Computed values

[ωB97M-V/SMD//B3LYP-D4] the second intermediate in the aqueous cleavage of the Si-O bond of Si(OPO(OH)2)(OSiH3)2-OSiH3 (a cluster model of SiO2) by water, 3 further explicit waters, in pure water, associative path; at this point: adduct: Wiberg bond order between the central Si and the leaving O = 0.64, charge of the central Si in Knizia's intrinsic atomic orbital scheme = 1.87 e, charge of the departing O atom in the intrinsic atomic orbital basis = -0.99 e
[r²SCAN+rVV10//rev-vdW-DF2] the reaction Al(N(CH3)2)2(acac)* → Al(N(CH3)2)2* + acac* on Al-terminated θ-CuAl2(001), acac: acetylacetonate (remark: this method puts whole depositions too far uphill; the surface itself rearranges): ΔE_rxn (species adsorbed separately) = 0.18 eV
[DFT-HSE06] bixbyite scandium(III) oxide, phosphorus dopant on an oxygen site, μi = μi(pure element) for every species (remark: an unsure finite-size correction; not checked against measurements): formation energy (charge +5, Fermi level at VBM) = -6.41 eV
[DD-PBE0] fluorine substituting for oxygen in amorphous gallium zinc oxide with Ga:Zn = 1:5, O site, first coordination shell in the undefected structure: 2 Zn (1.88, 1.90 Å) + 1 Ga (1.98 Å) (remark: a learned potential made the glass; not checked against measurements; one site in one model): O-vacancy filling reaction energy vs. ½F2 (q_empty = 0, q_filled = +1, EF at CBM, favorable below zero) = -3.67 eV, O-vacancy filling reaction energy vs. ½F2 (q_empty = +2, q_filled = +1, EF at CBM, favorable below zero) = -5.23 eV
[r²SCAN+rVV10] RuAl(110) with 1.0 Br per nm² on its terrace, etch step *AlBr + *Br → AlBr2(g) (the Al is an adatom, and takes Br from the terrace), simulation cell with a 1.00 nm² cross-section parallel to the surface (remark: r2SCAN+rVV10's magnetism here may be an artefact; the open-shell product is less sure): zero-point contribution to ΔE_rxn to the separated products = -0.04 eV
[PW6B95-D3(BJ)//ωB97X-D3(BJ)] gas-phase ligand exchange AlH(CH3)2 + AlH(CH3)2 → AlH2(CH3) + Al(CH3)3 (remark: not checked against measurements): enthalpy of reaction at 298 K = 0.7 kJ/mol
[r²SCAN+rVV10] sp²-hybridized amorphous BN, one Xe atom, migration bottleneck of one amorphous cell, 9 B and 9 N in the ring, nearest atom of the unperturbed glass 1.52 Å from the centre, shortest contact Xe···B = 2.63 Å, at the saddle point (remark: the glass is a bond-switching model; bonds of the glass change): Bader effective charge of xenon = 0.05 e, maximum host-atom displacement = 2.16 Å, E_strain (glass) = 3.30 eV, residual strain energy E_strain after removing the gas = 0.64 eV
[r²SCAN+rVV10] clean Mo(110) surface, reaction Hf(NMe2)4 → Hf(NMe2)3* + NMe2* (Hf(NMe2)4 = tetrakis(dimethylamido)hafnium) at a full inhibitor layer of (dimethylamino)trimethylsilane (bound by SiMe3(NMe2) → SiC5H14N* + ½ H2; 2.0 per nm²), cell footprint 1.54 nm² (remark: the inhibitors move aside, over an unknown barrier): d(Hf–N) of the reacting pair at the TS = 2.97 Å, d(N–Mo) of the reacting pair at the TS = 2.30 Å